Calculations on Na₂MgSiO₄(102̄) (Pc, no. 7) with r2SCAN (remark: may be polar) yield a γ_surf of 1.09 J/m2. With r2SCAN, we obtain for TbY₂Pd(021) (Pnma, no. 62) a γ_surf of 1.12 J/m2. Calculations on MoGaGe(202̄1) (P3₂12, no. 153) with r2SCAN yield a γ_surf of 1.88 J/m2. Calculations on Ca₆PtAg₅(132) (Cmmm, no. 65) with r2SCAN yield a γ_surf of 0.68 J/m2.